With DFT-PBEsol, we obtain for Mg5Rh4Pt (#123) a DOS within ~0.2 eV of EF of 0.544 states/eV per atom, a VRH shear modulus G of 63.37 GPa, an E_Hill of 163.4 GPa, a single-crystal elastic constant C11 of 181.4 GPa, a single-crystal elastic constant C12 of 104.3 GPa and a single-crystal elastic constant C13 of 100.6 GPa.
With DFT-PBEsol, we obtain for a neutral vanadium vacancy defect (site 3 of 3) in ordered V3W0.5Mo0.5 (#123) (32-atom cell) a DOS within ~0.4 eV of EF of 1.263 states/eV per atom.